DFT results

When the step in which adsorbed MoO(OH)Cl2 and adsorbed H react to give adsorbed MoOCl2 and adsorbed H2O on Mo(110) is calculated with harmonic transition-state theory on rev-vdW-DF2 (remark: this method missed its lab check on barriers; the saddle is only one stage's, and another may be higher; DFT didn't follow the whole path; further bonds break past the saddle), the log10 k_fwd (s⁻¹ per site, unit coverages) at 200 °C is -3.4, the log10 k_fwd (s⁻¹ per site, unit coverages) at 300 °C is -0.4, the log10 k_fwd (s⁻¹ per site, unit coverages) at 400 °C is 1.7 and the log₁₀(k_−1/s⁻¹), reverse step, per site with θ = 1 for each reacting adsorbate, T = 300 °C is 9.2. We ran harmonic transition-state theory on r2SCAN+rVV10//rev-vdW-DF2 on the reaction CHCHCHCHC(CH)O* → CHCHCHCHC(C)O* + H* on Ir(211) (remark: the same calculation in rev-vdW-DF2 missed its lab check on barriers) and found that its log10 of the forward rate coefficient in s⁻¹ at 200 °C is 3.3, its log10 of the forward rate coefficient in s⁻¹ at 300 °C is 5.1, its log10 of the forward rate coefficient in s⁻¹ at 400 °C is 6.4 and its log₁₀(k_−1/s⁻¹), reverse step, per site with θ = 1 for each reacting adsorbate, T = 300 °C is 1.5. When CHOH* dissociation into COH* and H* on the Si-terminated C49-TiSi2(021) surface (a < c < b) is calculated with harmonic transition-state theory on optB88-vdW//rev-vdW-DF2 (remark: the same calculation in rev-vdW-DF2 missed its lab check on barriers), the log10 of the forward rate coefficient in s⁻¹ at 200 °C is 5.2, the log10 of the forward rate coefficient in s⁻¹ at 300 °C is 6.7, the log10 of the forward rate coefficient in s⁻¹ at 400 °C is 7.7 and the log₁₀(k_−1/s⁻¹), reverse step, per site with θ = 1 for each reacting adsorbate, T = 300 °C is 5.0. When the reaction star-C4* → CCC* + C* on Al/Ni-terminated NiAl(110) (star-C4: three bare carbon atoms around a fourth) is calculated with harmonic transition-state theory on rev-vdW-DF2 (remark: this method missed its lab check on barriers), the log10 of the forward rate coefficient in s⁻¹ at 200 °C is 5.6, the log10 of the forward rate coefficient in s⁻¹ at 300 °C is 7.0, the log10 of the forward rate coefficient in s⁻¹ at 400 °C is 7.9 and the log₁₀(k_−1/s⁻¹), reverse step, per site with θ = 1 for each reacting adsorbate, T = 300 °C is -4.1. We ran harmonic transition-state theory on rev-vdW-DF2 on Ta(CH3)3Cl(ads) → Ta(CH3)3(ads) + Cl(ads) on Si-terminated TaSi2(10-12) (remark: this method missed its lab check on barriers) and found that its log10 of the forward rate coefficient in s⁻¹ at 200 °C is 8.1, its log10 of the forward rate coefficient in s⁻¹ at 300 °C is 8.7 and its log10 of the forward rate coefficient in s⁻¹ at 400 °C is 9.1. We ran harmonic transition-state theory on r2SCAN+rVV10//rev-vdW-DF2 on scission of surface-bound Ru(C2H5)(CO)2 into surface-bound Ru(C2H5)(CO) and CO on Ru(0001) (remark: the same calculation in rev-vdW-DF2 missed its lab check on barriers) and found that its log10 of the forward rate coefficient in s⁻¹ at 200 °C is 11.3, its log10 of the forward rate coefficient in s⁻¹ at 300 °C is 11.5, its log10 of the forward rate coefficient in s⁻¹ at 400 °C is 11.6 and its log₁₀(k_−1/s⁻¹), reverse step, per site with θ = 1 for each reacting adsorbate, T = 300 °C is 10.0. When the reaction (MeCp)* → cyclo[C(CH2)CHCHCHCH]* + H* on Rh(111) is calculated with harmonic transition-state theory on optB88-vdW//rev-vdW-DF2 (remark: the same calculation in rev-vdW-DF2 missed its lab check on barriers), the log10 of the forward rate coefficient in s⁻¹ at 200 °C is 9.3, the log10 of the forward rate coefficient in s⁻¹ at 300 °C is 10.0, the log10 of the forward rate coefficient in s⁻¹ at 400 °C is 10.5 and the log₁₀(k_−1/s⁻¹), reverse step, per site with θ = 1 for each reacting adsorbate, T = 300 °C is 6.4. We ran harmonic transition-state theory on rev-vdW-DF2 on adsorbed MoO(OH) + adsorbed H → adsorbed MoO + adsorbed H2O on Si-terminated Mo5Si3(110) (remark: this method missed its lab check on barriers; the saddle is only one stage's, and another may be higher; a lower path, on which other bonds change too, may exist; DFT didn't follow the whole path) and found that its log10 k_fwd (s⁻¹ per site, unit coverages) at 200 °C is -7.1, its log10 k_fwd (s⁻¹ per site, unit coverages) at 300 °C is -3.7, its log10 k_fwd (s⁻¹ per site, unit coverages) at 400 °C is -1.3 and its log₁₀(k_−1/s⁻¹), reverse step, per site with θ = 1 for each reacting adsorbate, T = 300 °C is 7.7. We ran harmonic transition-state theory on RPBE//rev-vdW-DF2 on the surface step cyclo[CH(SiCl2)CHCHCHCH]* → cyclo[CH(SiCl)CHCHCHCH]* + Cl* on the Ru/Si-terminated CsCl-type RuSi(110) surface and found that its log10 of the forward rate coefficient in s⁻¹ at 200 °C is 5.4, its log10 of the forward rate coefficient in s⁻¹ at 300 °C is 6.7, its log10 of the forward rate coefficient in s⁻¹ at 400 °C is 7.6 and its log₁₀(k_−1/s⁻¹), reverse step, per site with θ = 1 for each reacting adsorbate, T = 300 °C is 8.5. When decomposition of adsorbed Si(CH3)(CHCH2) to adsorbed SiCH3 and adsorbed CH2CH on Al-terminated θ-CuAl2(001) is calculated with harmonic transition-state theory on r2SCAN+rVV10//rev-vdW-DF2 (remark: the same calculation in rev-vdW-DF2 missed its lab check on barriers), the log10 of the forward rate coefficient in s⁻¹ at 200 °C is 5.9, the log10 of the forward rate coefficient in s⁻¹ at 300 °C is 7.2, the log10 of the forward rate coefficient in s⁻¹ at 400 °C is 8.2 and the log₁₀(k_−1/s⁻¹), reverse step, per site with θ = 1 for each reacting adsorbate, T = 300 °C is 4.2. We ran harmonic transition-state theory on RPBE//rev-vdW-DF2 on the reaction CH2C* → CH2* + C* on N-terminated ε-TaN(10-11) and found that its log10 of the forward rate coefficient in s⁻¹ at 200 °C is -8.5, its log10 of the forward rate coefficient in s⁻¹ at 300 °C is -4.7, its log10 of the forward rate coefficient in s⁻¹ at 400 °C is -2.0 and its log₁₀(k_−1/s⁻¹), reverse step, per site with θ = 1 for each reacting adsorbate, T = 300 °C is -1.1. We ran harmonic transition-state theory on RPBE//rev-vdW-DF2 on the CH2OH* → HCHO* + H* step on the Al-terminated γ-TiAl(110) slab and found that its log10 of the forward rate coefficient in s⁻¹ at 200 °C is 6.9, its log10 of the forward rate coefficient in s⁻¹ at 300 °C is 7.9, its log10 of the forward rate coefficient in s⁻¹ at 400 °C is 8.6 and its log₁₀(k_−1/s⁻¹), reverse step, per site with θ = 1 for each reacting adsorbate, T = 300 °C is -0.2. When SiHCl(ads) → SiCl(ads) + H(ads) on Si-terminated CoSi2(111) is calculated with harmonic transition-state theory on RPBE//rev-vdW-DF2, the log10 of the forward rate coefficient in s⁻¹ at 200 °C is 4.7, the log10 of the forward rate coefficient in s⁻¹ at 300 °C is 6.2, the log10 of the forward rate coefficient in s⁻¹ at 400 °C is 7.3 and the log₁₀(k_−1/s⁻¹), reverse step, per site with θ = 1 for each reacting adsorbate, T = 300 °C is 3.9. We ran harmonic transition-state theory on RPBE//rev-vdW-DF2 on the reaction Al(CH3CH(CH2)CH3)2(Me-amd)* → Al(CH3CH(CH2)CH3)2* + Me-amd* on Al/Sc-terminated Al3Sc(111) (Me-amd: N,N'-dimethylacetamidinate) (remark: the reactant is unbound in this method, so this means little) and found that its log10 of the forward rate coefficient in s⁻¹ at 200 °C is 8.9, its log10 of the forward rate coefficient in s⁻¹ at 300 °C is 9.5 and its log10 of the forward rate coefficient in s⁻¹ at 400 °C is 10.0. We ran harmonic transition-state theory on RPBE//rev-vdW-DF2 on cyclo[C(CH2CH3)CH2CH2CH2CH]* → cyclo[C(CH2CH3)CH2CH2CHCH]* + H* on Ni/Si-terminated NiSi(111) and found that its log10 of the forward rate coefficient in s⁻¹ at 200 °C is 1.4, its log10 of the forward rate coefficient in s⁻¹ at 300 °C is 3.5, its log10 of the forward rate coefficient in s⁻¹ at 400 °C is 5.0, its log₁₀(k_−1/s⁻¹), reverse step, per site with θ = 1 for each reacting adsorbate, T = 300 °C is -1.6 and its log10 of the reactive uptake coefficient per gas-surface collision at T = 300 °C is -13.8. We ran harmonic transition-state theory on RPBE//rev-vdW-DF2 on the elementary step CNH2* + * → CNH* + H* on W(110) and found that its log10 of the forward rate coefficient in s⁻¹ at 200 °C is 3.5, its log10 of the forward rate coefficient in s⁻¹ at 300 °C is 5.3, its log10 of the forward rate coefficient in s⁻¹ at 400 °C is 6.6 and its log₁₀(k_−1/s⁻¹), reverse step, per site with θ = 1 for each reacting adsorbate, T = 300 °C is -0.2. We ran harmonic transition-state theory on rev-vdW-DF2 on the reaction Co(tmeda)Cl* + Al(CH3)3Cl* → Co(tmeda)(CH3)Cl* + Al(CH3)2Cl* on Al/Co-terminated CoAl(110) (tmeda: tetramethylethylenediamine) (remark: this method missed its lab check on barriers; a lower minimum lies just before the saddle; only an estimate, as no saddle converged) and found that its log10 k_fwd (s⁻¹ per site, unit coverages) at 200 °C is 4.9, its log10 k_fwd (s⁻¹ per site, unit coverages) at 300 °C is 5.9 and its log10 k_fwd (s⁻¹ per site, unit coverages) at 400 °C is 6.6. When the reaction Mo(CH3NCH2)(N(CH3)2)3* → Mo(N(CH3)2)3* + CH3NCH2* on Mo/N-terminated β-Mo2N(001) is calculated with harmonic transition-state theory on rev-vdW-DF2 (remark: this method missed its lab check on barriers), the log10 of the forward rate coefficient in s⁻¹ at 200 °C is 7.7, the log10 of the forward rate coefficient in s⁻¹ at 300 °C is 8.6, the log10 of the forward rate coefficient in s⁻¹ at 400 °C is 9.2 and the log₁₀(k_−1/s⁻¹), reverse step, per site with θ = 1 for each reacting adsorbate, T = 300 °C is -5.7. We ran harmonic transition-state theory on RPBE//rev-vdW-DF2 on Rh(CH3CH(CH2)CH3)Cl2* + H* → RhCl2* + CH3CH(CH3)CH3* on the Al/Rh-terminated RhAl(110) surface and found that its log10 k_fwd (s⁻¹ per site, unit coverages) at 200 °C is 4.8, its log10 k_fwd (s⁻¹ per site, unit coverages) at 300 °C is 6.4, its log10 k_fwd (s⁻¹ per site, unit coverages) at 400 °C is 7.5 and its log₁₀(k_−1/s⁻¹), reverse step, per site with θ = 1 for each reacting adsorbate, T = 300 °C is -0.2. When the reaction Ti(CH3CH(CH3)O)4* + H* → Ti(CH3CH(CH3)O)3* + CH3CH(CH3)OH* on Al-terminated Al3Ti(110) is calculated with harmonic transition-state theory on optB88-vdW//rev-vdW-DF2 (remark: the same calculation in rev-vdW-DF2 missed its lab check on barriers; the saddle is only one stage's, and another may be higher; DFT didn't follow the whole path), the log10 k_fwd (s⁻¹ per site, unit coverages) at 200 °C is -6.9, the log10 k_fwd (s⁻¹ per site, unit coverages) at 300 °C is -3.2, the log10 k_fwd (s⁻¹ per site, unit coverages) at 400 °C is -0.7 and the log₁₀(k_−1/s⁻¹), reverse step, per site with θ = 1 for each reacting adsorbate, T = 300 °C is 4.7. We ran harmonic transition-state theory on RPBE//rev-vdW-DF2 on the reaction AlH2(Me-amd)* → AlH2* + Me-amd* on Al-terminated RuAl(100) (Me-amd: N,N'-dimethylacetamidinate) (remark: the saddle is mainly another motion than the bond's breaking) and found that its log10 of the forward rate coefficient in s⁻¹ at 200 °C is 5.9, its log10 of the forward rate coefficient in s⁻¹ at 300 °C is 7.1, its log10 of the forward rate coefficient in s⁻¹ at 400 °C is 7.9, its log₁₀(k_−1/s⁻¹), reverse step, per site with θ = 1 for each reacting adsorbate, T = 300 °C is 5.5 and its log10 of the reactive uptake coefficient per gas-surface collision at T = 300 °C is -2.0. We ran harmonic transition-state theory on rev-vdW-DF2 on the reaction CHCHCHCHCH* → CHCHCH* + C2H2* on Si-terminated MnP-type RhSi(011) (axes b < a < c) (remark: this method missed its lab check on barriers) and found that its log10 of the forward rate coefficient in s⁻¹ at 200 °C is 0.7, its log10 of the forward rate coefficient in s⁻¹ at 300 °C is 3.0, its log10 of the forward rate coefficient in s⁻¹ at 400 °C is 4.5 and its log₁₀(k_−1/s⁻¹), reverse step, per site with θ = 1 for each reacting adsorbate, T = 300 °C is 1.5. We ran harmonic transition-state theory on RPBE//rev-vdW-DF2 on the reaction CH2CH* → CH2C* + H* on Si-terminated PtSi(011) (axes b < a < c) and found that its log10 of the forward rate coefficient in s⁻¹ at 200 °C is -6.7, its log10 of the forward rate coefficient in s⁻¹ at 300 °C is -3.2 and its log10 of the forward rate coefficient in s⁻¹ at 400 °C is -0.7. When the reaction O2* → 2 O* on Si-terminated Mo3Si(110) is calculated with harmonic transition-state theory on optB88-vdW//rev-vdW-DF2 (remark: the same calculation in rev-vdW-DF2 missed its lab check on barriers; it probably has a faster way to split), the log10 of the forward rate coefficient in s⁻¹ at 200 °C is 13.0, the log10 of the forward rate coefficient in s⁻¹ at 300 °C is 13.1, the log10 of the forward rate coefficient in s⁻¹ at 400 °C is 13.1 and the log10 of the reactive uptake coefficient per gas-surface collision at T = 300 °C is 0.0. We ran harmonic transition-state theory on rev-vdW-DF2 on CH3I(ads) → CH3(ads) + I(ads) on Si-terminated NbSi2(10-12) (remark: this method missed its lab check on barriers) and found that its log10 of the forward rate coefficient in s⁻¹ at 200 °C is 6.3, its log10 of the forward rate coefficient in s⁻¹ at 300 °C is 7.4, its log10 of the forward rate coefficient in s⁻¹ at 400 °C is 8.2, its log₁₀(k_−1/s⁻¹), reverse step, per site with θ = 1 for each reacting adsorbate, T = 300 °C is -7.1 and its log10 of the reactive uptake coefficient per gas-surface collision at T = 300 °C is -2.2. When the reaction Mo(C6H6)2* → Mo(cyclo[CCHCHCHCHCH])(C6H6)* + H* on Si-terminated hexagonal MoSi2(10-11) is calculated with harmonic transition-state theory on RPBE//rev-vdW-DF2, the log10 of the forward rate coefficient in s⁻¹ at 200 °C is -5.9, the log10 of the forward rate coefficient in s⁻¹ at 300 °C is -2.7, the log10 of the forward rate coefficient in s⁻¹ at 400 °C is -0.5, the log₁₀(k_−1/s⁻¹), reverse step, per site with θ = 1 for each reacting adsorbate, T = 300 °C is -10.4 and the log10 of the reactive uptake coefficient per gas-surface collision at T = 300 °C is -17.8. We ran harmonic transition-state theory on RPBE//rev-vdW-DF2 on the reaction IrF5* + AlH3F* → IrHF5* + AlH2F* on Al/Ir-terminated IrAl(110) (remark: only an estimate, as no saddle converged) and found that its log10 k_fwd (s⁻¹ per site, unit coverages) at 200 °C is 0.2, its log10 k_fwd (s⁻¹ per site, unit coverages) at 300 °C is 2.4 and its log10 k_fwd (s⁻¹ per site, unit coverages) at 400 °C is 3.9. We ran harmonic transition-state theory on optB88-vdW//rev-vdW-DF2 on the reaction cyclo[C(CH2CH3)(SiH)CHCHCHCH]* → (EtCp)* + SiH* on Si-terminated NiSi2(111) (remark: the same calculation in rev-vdW-DF2 missed its lab check on barriers; no saddle, as the path falls straight to the products) and found that its log10 of the forward rate coefficient in s⁻¹ at 200 °C is 8.9, its log10 of the forward rate coefficient in s⁻¹ at 300 °C is 9.8, its log10 of the forward rate coefficient in s⁻¹ at 400 °C is 10.4 and its log₁₀(k_−1/s⁻¹), reverse step, per site with θ = 1 for each reacting adsorbate, T = 300 °C is 8.7. We ran harmonic transition-state theory on optB88-vdW//rev-vdW-DF2 on loss of one H atom from adsorbed SiH3Br to the surface, forming SiH2Br* and H*, on Si-terminated WSi2(112) in the tetragonal phase (remark: the same calculation in rev-vdW-DF2 missed its lab check on barriers) and found that its log10 of the forward rate coefficient in s⁻¹ at 200 °C is 5.9, its log10 of the forward rate coefficient in s⁻¹ at 300 °C is 6.9, its log10 of the forward rate coefficient in s⁻¹ at 400 °C is 7.5, its log₁₀(k_−1/s⁻¹), reverse step, per site with θ = 1 for each reacting adsorbate, T = 300 °C is -2.7 and its log10 of the reactive uptake coefficient per gas-surface collision at T = 300 °C is -4.8. When the reaction SiF3CH3* → SiF2CH3* + F* on Ni-terminated δ-Ni2Si(100) (axes b < a < c) is calculated with harmonic transition-state theory on optB88-vdW//rev-vdW-DF2 (remark: the same calculation in rev-vdW-DF2 missed its lab check on barriers; the saddle is mainly another motion than the bond's breaking), the log10 of the forward rate coefficient in s⁻¹ at 200 °C is 0.6, the log10 of the forward rate coefficient in s⁻¹ at 300 °C is 2.6, the log10 of the forward rate coefficient in s⁻¹ at 400 °C is 4.1, the log₁₀(k_−1/s⁻¹), reverse step, per site with θ = 1 for each reacting adsorbate, T = 300 °C is 4.6 and the log10 of the reactive uptake coefficient per gas-surface collision at T = 300 °C is -9.0. When Ti(NH2)Cl4* dissociation into TiCl4* and NH2* on the N/Ti-terminated TiN(100) surface is calculated with harmonic transition-state theory on rev-vdW-DF2 (remark: this method missed its lab check on barriers), the log10 of the forward rate coefficient in s⁻¹ at 200 °C is 1.2, the log10 of the forward rate coefficient in s⁻¹ at 300 °C is 3.2, the log10 of the forward rate coefficient in s⁻¹ at 400 °C is 4.7 and the log₁₀(k_−1/s⁻¹), reverse step, per site with θ = 1 for each reacting adsorbate, T = 300 °C is 2.4. When *SiF3N(CH3)2 → *SiF2N(CH3)2 + *F on the Co/Si-terminated CoSi(100) facet is calculated with harmonic transition-state theory on optB88-vdW//rev-vdW-DF2 (remark: the same calculation in rev-vdW-DF2 missed its lab check on barriers), the log10 of the forward rate coefficient in s⁻¹ at 200 °C is 3.9, the log10 of the forward rate coefficient in s⁻¹ at 300 °C is 5.3, the log10 of the forward rate coefficient in s⁻¹ at 400 °C is 6.3, the log₁₀(k_−1/s⁻¹), reverse step, per site with θ = 1 for each reacting adsorbate, T = 300 °C is -0.8 and the log10 of the reactive uptake coefficient per gas-surface collision at T = 300 °C is -4.8.